| crystal | space group | case | experimental value | method | remark | total magnetic moment per atom [μB/atom] |
|---|---|---|---|---|---|---|
| tetragonal Fe2Co2Ni | #107 | - | - | rSCAN | - | 1.82 |
| Ru3Co | Imm2 | +3% uniaxial strain along [010] | - | PBE+rVV10L | - | 0.17 |
| rutile VO2 | P42/mnm | - | - | revPBE | - | 0.33 |
| rhombohedral IrCo | #166 | -0.8% biaxial strain in the (0001) plane | - | DFT (PBE) | - | 0.00 |
| CaNdZnTaO6 | F-43m | - | - | LAK | - | 0.32 |
| L10 MnGa | P4/mmm | - | - | DFT-LDA | - | 1.14 |
| tetragonal ThCo2Ge2 | #129 | spins ferromagnetic | - | r2SCAN meta-GGA | doubtful | 0.13 |
| tetragonal Co3Pt2Ni3 | #115 | +2% biaxial strain in the (001) plane | - | PW91 | - | 1.04 |
| trigonal MgNiO2 | #156 | - | - | PBEsol+U | - | 0.50 |
| tetragonal NaMnBi | #129 | +1.5% biaxial strain in the (110) plane | - | DFT-LDA | - | 0.00 |
| tetragonal BaFe9Ge2 | #141 | - | - | DFT (PBE) | - | 1.64 |
| monoclinic NaCrTeS4 | #10 | -1.5% uniaxial strain along [010] | - | DFT (PBE) | - | 0.43 |
| LiMnAsO4 | Pnma | +0.5% uniaxial strain along [001] | - | DFT (PBE) | not the ground state | 0.71 |
| rhombohedral CrTiCN | #160 | - | - | DFT (PBE) | - | 0.45 |
| tetragonal Fe2PtNi9 | #123 | -2% uniaxial strain along [100] | - | DFT (PBE) | - | 0.97 |
| VWO4 | Cmmm | at 5 GPa | - | optB86b-vdW+U | - | 0.34 |
| CrMoN2 | P-3m1 | on the lattice of NbMoN2 | - | DFT (PBEsol) | - | 0.26 |
| tetragonal TiCrC2 | #123 | - | - | DFT (PBE) | - | 0.34 |
| orthorhombic Nb2CrN3 | #71 | - | - | WC | - | 0.43 |
| monoclinic MnSb2S4 | - | +1.5% biaxial strain in the (001) plane, other dimensions held | - | rev-vdW-DF2 | - | 0.71 |
| rhombohedral CdMnSe2 | #166 | +1.5% uniaxial strain along [0001] | - | WC | - | 0.00 |
| cubic CsMoIn2F6 | #225 | - | - | r2SCAN meta-GGA | - | 0.30 |
| monoclinic Ni3Fe | #12 | - | Fe0.25Ni0.75 (Pm-3m): saturation moment per atom = 1.22 μB (single crystal, 300 K, atomically ordered, volume magnetization) | WC | - | 1.11 |
| cubic Pb2TiMnO6 | #225 | - | - | PBEsol+U | not the ground state | 0.30 |